Computed values

spinel MgIn2O4 [Fd-3m] by r²SCAN+rVV10 => formation energy from the elements -2.18 eV atom⁻¹
CsAuCaTe<sub>2</sub> [Cmme] by LDA (remark: doubtful: it includes the strain energy of another functional's geometry) => formation energy from the elements -0.93 eV atom⁻¹
MgScCu2 [P63/mmc] by HSE06 (remark: doubtful: it includes the strain energy of another functional's geometry) => formation energy from the elements -0.18 eV atom⁻¹
Rb<sub>2</sub>SBr<sub>4</sub>I<sub>2</sub> [C2/m] by MACE-MPA-0 (machine-learned potential) => formation energy from the elements -0.88 eV atom⁻¹
MgZnSe2 [R-3m] by LDA => formation energy from the elements -0.82 eV atom⁻¹
Ca<sub>3</sub>In<sub>2</sub>Ge [Cmmm] by PET-MAD-S 1.6 (machine-learned potential) => formation energy from the elements -0.58 eV atom⁻¹
Ta<sub>2</sub>Rh [I4/mcm] by PET-OMat-S (machine-learned potential) => formation energy from the elements -0.30 eV atom⁻¹
InGa3P2As2 [Cm] by PBEsol => formation energy from the elements -0.31 eV atom⁻¹
LiYS<sub>2</sub> [I4<sub>1</sub>/amd] by TPSS (remark: doubtful: it includes the strain energy of another functional's geometry) => formation energy from the elements -1.95 eV atom⁻¹
Hf<sub>4</sub>Si<sub>2</sub>AsPTe<sub>4</sub> [I-42m] by PET-OMat-S (machine-learned potential) (remark: doubtful: it includes the strain energy of another functional's geometry) => formation energy from the elements -0.77 eV atom⁻¹
HfTiMoPd [F-43m] by r2SCAN => formation energy from the elements -0.39 eV atom⁻¹
AuGa [I4<sub>1</sub>/amd] by PET-OMAD-S (machine-learned potential) => formation energy from the elements -0.14 eV atom⁻¹